Task: estimate the HSE06 on r2SCAN geometries result for cubic BN (F-43m) doped with Si on 3.12% of the N sites (2.7×10²¹ cm⁻³) (neutral dopant in a 3m configuration, repeated periodically, cell clamped at the dopant-free r2SCAN lattice, SO coupling ignored) (remark: not checked against measurements; another form is close in energy, and other methods may prefer it).
Answer: calculated mean energy of the lowest majority-spin impurity band in the gap (above the valence band edge) 1.49 eV, calculated bottom of the lowest majority-spin impurity band in the gap (above the valence band edge) 1.33 eV, calculated top of the lowest majority-spin impurity band in the gap (above the valence band edge) 1.87 eV, filling of the lowest majority-spin impurity band in the gap 100 %, share on Si of the lowest majority-spin impurity band in the gap 25 % and share on Si's neighbors of the lowest majority-spin impurity band in the gap 32 %